With SevenNet-l3i5 (machine-learned potential), we obtain for Ta5Ti2C6Si [R3m, rhombohedral] a shear modulus (Hill average) of 113.9 GPa, a Young's modulus (Hill average) of 295.3 GPa, an elastic constant C11 of 410.8 GPa, an elastic constant C12 of 152.8 GPa, an elastic constant C13 of 173.7 GPa and an elastic constant C33 of 357.9 GPa.